{"formula": "(010) monoclinic ordered Bi2S2.5Se0.5 surface", "sg": "C2/m", "case": "4.0 Å thick layer", "xc": "PBEsol", "theoretical bandgap [eV]": 1.23}
{"formula": "(100) tetragonal DyMn2Ge2 surface", "sg": "I4/mmm", "case": "3.9 Å thick layer", "xc": "PBEsol+DMFT", "largest persistent d-electron local moment in the paramagnet [μB]": 3.095, "largest instantaneous d-electron local moment [μB]": 3.342}
{"formula": "orthorhombic KNaTa2O6", "sg": "Amm2", "case": "Sn_Ta, 1 out of 6", "xc": "r²SCAN", "theoretical maximum bandgap in the neighbourhood of the Fermi energy [eV]": 2.689, "theoretical highest occupied to lowest unoccupied eigenvalue gap [eV]": 0.000}
{"formula": "tetragonal Hf4RhAu", "sg": "P4/mmm", "xc": "r²SCAN", "a-axis length [angstrom]": 3.240, "c-axis lattice parameter [angstrom]": 11.13}
{"formula": "YMnGe", "case": "(001) film, about 14 Å thick (on the ordered crystal's own axes), with Mg for the outermost Y", "xc": "HISS", "net magnetization [Bohr magnetons per atom]": 1.30}
{"formula": "9R-barium metagermanate", "xc": "rigid-ion Morse (force field)", "atomic volume [A^3/atom]": 13.2}
{"formula": "(100) tetragonal TaNb2Si2 surface", "sg": "P4/mbm", "case": "13.4 Å thick layer", "xc": "PBEsol", "density of states within about 0.2 eV of the Fermi energy [states/eV per atom]": 0.580}
{"formula": "orthorhombic SrPdAuGa2", "sg": "Cmme", "xc": "OFR2", "density of states within about 0.4 eV of the Fermi energy [states/eV per atom]": 0.491}
{"formula": "orthorhombic Ta4Nb3W3", "sg": "Amm2", "xc": "PBEsol", "density of states within about 0.4 eV of the Fermi energy [states/eV per atom]": 0.979, "G_VRH [GPa]": 69.55, "Young's modulus (Voigt–Reuss–Hill average) [GPa]": 189.4, "ω_max(Γ) of the simulation cell [cm⁻¹]": 229.8, "Poisson's ratio (Voigt–Reuss–Hill average)": 0.361, "longitudinal wave velocity of the polycrystalline aggregate [km/s]": 4.582}
{"formula": "KMoPO5Cl", "sg": "P4/nmm", "case": "(100) surface, 12.9 Å film", "xc": "rMS-RPBEl", "remark": "doubtful: it includes the strain energy of another functional's geometry", "surface energy σ [J/m2]": 0.21}
{"formula": "cubic CeO (cerium monoxide)", "sg": "Fm-3m", "case": "(110) face, 12.2 Å thick layer", "xc": "WC", "remark": "doubtful: it includes the strain energy of another functional's geometry", "surface energy σ [J/m2]": 1.76}
{"formula": "(100) tetragonal InGaWO6 surface", "sg": "P-42_1m", "case": "4.7 Å thick layer", "xc": "PBEsol", "theoretical bandgap [eV]": 2.16}
{"formula": "orthorhombic Ag14GaGe", "sg": "Amm2", "case": "neutral O_i, 32-atom host supercell", "xc": "PBEsol", "density of states within about 0.4 eV of the Fermi energy [states/eV per atom]": 0.275}
{"formula": "DyTaO4", "sg": "P2/c", "case": "(010) surface, 5.4 Å film", "xc": "PBEsol", "remark": "not the ground state", "surface energy σ [J/m2]": 0.68}
{"formula": "orthorhombic CoPt2Ni", "sg": "Pmm2", "xc": "PBEsol", "net magnetization [Bohr magnetons per atom]": 0.81}
{"formula": "Ca3Cu2O5", "sg": "Immm", "case": "neutral O interstitial, 50-atom cell, from the pure elements", "xc": "r²SCAN", "formation energy [eV]": 0.41}
{"formula": "monoclinic ordered Hg0.125Zn0.875S", "sg": "Cm", "case": "neutral V_S (site 3 of 8), 32-atom host supercell", "xc": "r²SCAN", "theoretical maximum bandgap in the neighbourhood of the Fermi energy [eV]": 1.937, "theoretical highest occupied to lowest unoccupied eigenvalue gap [eV]": 1.937}
{"formula": "Ba4CaTe5", "sg": "R-3m", "xc": "r²SCAN", "atomic volume [A^3/atom]": 41.6}
{"formula": "(110) tetragonal V3Al surface", "sg": "P4/mmm", "case": "6.5 Å thick layer", "xc": "HSE06", "theoretical bandgap [eV]": 0.00, "experiment": "bulk V3Al (phase not stated): band gap = 0 eV (a metal, no gap)"}
{"formula": "tetragonal ordered Mg0.2Zn0.8Se", "sg": "I-4", "xc": "LDA", "effective mass of electrons [m_e]": 0.09}
{"formula": "monoclinic PdNiSn", "sg": "P2_1/m", "xc": "r²SCAN", "atomic volume [A^3/atom]": 15.6}
{"formula": "(10-10) trigonal Ag5Cu4 surface", "sg": "P31m", "case": "16.5 Å thick layer", "xc": "PBEsol", "surface energy σ [J/m2]": 1.26}
{"formula": "AgCo2GaF8", "sg": "Cmmm", "case": "Cd substituting for Ag, 1 in 4", "xc": "r²SCAN", "remark": "not the ground state", "a-axis length [angstrom]": 6.693, "b-axis length [angstrom]": 6.810, "c-axis lattice parameter [angstrom]": 6.577, "average distance from the dopant site to its 6 nearest neighbors [angstrom]": 2.223, "ΔV_atom/V_atom [%]": -0.071}
{"formula": "(110) monoclinic TaAu5 surface", "sg": "C2/m", "case": "5.6 Å thick layer", "xc": "r²SCAN", "average distance from each atom to its closest neighbor [angstrom]": 2.657, "distance between the top and bottom atomic planes of the slab [angstrom]": 4.499, "minimum distance between any two atoms [angstrom]": 2.555}
{"formula": "monoclinic Sn2SiTeSe2S", "sg": "Cm", "xc": "PBEsol", "atomic volume [A^3/atom]": 29.3}
{"formula": "hexagonal Zr3Ti3CoS2", "sg": "P-62m", "xc": "LAK", "density of states within about 0.4 eV of the Fermi energy [states/eV per atom]": 0.698}
{"formula": "Ge2STe", "sg": "P21/m", "case": "(110) surface, 9.9 Å film", "xc": "r²SCAN", "electron affinity χ [eV]": 4.26}
{"formula": "(10-11) magnesium metagermanate ilmenite surface", "case": "8.2 Å thick layer", "xc": "r²SCAN", "surface energy σ [J/m2]": 1.82}
{"formula": "low-temperature orthorhombic lanthanum copper oxide", "case": "Pb_La, 1 out of 8", "xc": "HSE06", "density of states within about 0.4 eV of the Fermi energy [states/eV per atom]": 0.111}
{"formula": "LiZr3", "sg": "I4/mmm", "case": "Hf substituting for Li, 1 in 8", "xc": "PBEsol", "density of states within about 0.4 eV of the Fermi energy [states/eV per atom]": 1.046}
{"formula": "orthorhombic Ta8Pt", "sg": "Fmmm", "case": "Ti_Ta (next to 8 Ta), 1 out of 32", "xc": "r²SCAN+D3(BJ)", "remark": "doubtful: it includes the strain energy of another functional's geometry", "energy of substitution [eV]": 0.16}
{"formula": "ScSbTe3", "sg": "Pnma", "case": "(010) surface, 6.3 Å film", "xc": "WC", "ionization potential (IP) [eV]": 5.05}